Calculated properties

r2SCAN meta-GGA gives Ti at the Σ13 (431)[-111] symmetric tilt grain boundary in fcc Cu (substituting for Cu, 1.02 solute atoms per nm²) a shortest Ti-Cu distance of 2.55 Å, a Bader charge of the Ti solute of 1.43 e and an expansion normal to the boundary, relative to the clean one of 0.03 Å.